Simulation summary

With PBEsol, we obtain for a neutral missing Te atom (site 1 of 8) in Pd2PtHfTe8 [No. 156] (36-atom simulation cell, with respect to the elemental phases) a formation energy of 1.28 eV.
Calculations on Hg on the Al site (6-fold site) in Al7Mg2Ba3 [No. 166] (1/28 substitution) with PET-MAD-S 1.6 (machine-learned potential) yield a substitution energy of -0.15 eV.
With GAM, we obtain for Y on the Sc site (site 1 of 3) in Rh4ZrSc5 [No. 123] (1/20 substitution) a density of states within about 0.4 eV of the Fermi level of 0.711 states/eV per atom.
With LDA, we obtain for SnNi2Sb(11-20) [No. 187] (t_film = 7.8 Å) a density of states within about 0.2 eV of the Fermi level of 0.756 states/eV per atom.
Calculations on Pd5La2Ge2 [No. 123] with r²SCAN yield a lattice constant a of 4.376 Å and a lattice constant c of 9.000 Å.
Calculations on MnPdNiAu [I-4m2] with vdW-DF2 yield a density of states within about 0.4 eV of the Fermi level of 0.874 states/eV per atom and a largest spin moment on one atom of 3.830 μB.
With PET-OMat-S (machine-learned potential), we obtain for Ni on the Pd site (site 3 of 3) in ZnPd5Ti4 [No. 123] (1/20 substitution) a substitution energy of 0.60 eV.
Calculations on Ag2Au2Sr [No. 139] with SevenNet-l3i5 (machine-learned potential) yield a bulk modulus of 68 GPa.
Calculations on a neutral W vacancy in WAl3 [Pmm2] (32-atom cell, W-rich) with HSE06 (remark: doubtful: it includes the strain energy of another functional's geometry) yield a formation energy of 1.31 eV.
With r²SCAN, we obtain for a neutral Li vacancy (6-fold site) in Li2CrCl4 [C2/c] (28-atom cell) (remark: not the ground state) a net spin moment of the cell of 15 μB and a largest spin moment on one atom of 3.580 μB.
With r²SCAN, we obtain for InNbHf(110) [No. 107] (t_film = 17.5 Å) a surface energy of 1.79 J/m².
With LDA+SOC, we obtain for MnNaCs2H6 [No. 164] a largest spin moment on one atom of 2.074 μB and a largest orbital moment on one atom, in size of 0.080 μB.